Q: What does r2SCAN+rVV10 give for CdC5N4H5Cl3 (P21/c)?
A: The density is 2.37 g cm⁻³, the energy above the convex hull of competing phases is 219 meV/atom and the cohesive energy is 4.45 eV/atom.

Task: estimate the r²SCAN result for PtGaSe (Pca21, No. 29).
Answer: density 10.09 g cm⁻³, energy above the convex hull of competing phases 169 meV/atom, cohesive energy 4.15 eV/atom and DOS(EF) 0.63 per eV per atom

Q: What does PBEsol give for Ti4OsBi2 (I4/mcm, No. 140)?
A: The density is 9.62 g cm⁻³, the energy above the convex hull of competing phases is 41 meV/atom and the DOS(EF) is 0.64 per eV per atom.

Q: What does r²SCAN give for BiAl2Se4 (P4/nnc, No. 126)?
A: The density is 4.91 g cm⁻³, the energy above the convex hull of competing phases is -48 meV/atom and the cohesive energy is 3.67 eV/atom.

Q: What does r²SCAN give for NiRuGa2 (P4/mmm, No. 123)?
A: The density is 9.73 g cm⁻³, the energy above the convex hull of competing phases is 10 meV/atom, the cohesive energy is 4.55 eV/atom and the DOS(EF) is 0.34 per eV per atom.

Q: What does r²SCAN give for TbRh2Si2 (I4/mmm, No. 139)?
A: The density is 8.59 g cm⁻³, the energy above the convex hull of competing phases is -99 meV/atom and the DOS(EF) is 0.43 per eV per atom.

Q: What does r²SCAN give for Nb2Ir6B (Fm-3m, No. 225)?
A: The density is 17.63 g cm⁻³, the energy above the convex hull of competing phases is 99 meV/atom, the cohesive energy is 7.40 eV/atom and the DOS(EF) is 0.51 per eV per atom.

Task: estimate the r²SCAN result for La2BiCuS5 (Pnma, No. 62).
Answer: density 5.73 g cm⁻³, energy above the convex hull of competing phases -8 meV/atom and cohesive energy 4.79 eV/atom

Task: estimate the r²SCAN result for TiTaSbO6 (Cc, No. 9).
Answer: density 6.68 g cm⁻³, energy above the convex hull of competing phases 9 meV/atom and cohesive energy 6.27 eV/atom

Q: What does r2SCAN+rVV10 give for DyPoBr (Pmmn, No. 59)?
A: The density is 6.96 g cm⁻³.

Q: What does r2SCAN+rVV10 give for Pb3Bi2Te6 (R-3m, No. 166)?
A: The density is 7.89 g cm⁻³, the energy above the convex hull of competing phases is 4 meV/atom and the cohesive energy is 3.06 eV/atom.

Q: What does r²SCAN give for Pd4CdSi2 (P42/mnm)?
A: The density is 9.10 g cm⁻³, the energy above the convex hull of competing phases is 122 meV/atom, the cohesive energy is 4.30 eV/atom and the DOS(EF) is 0.32 per eV per atom.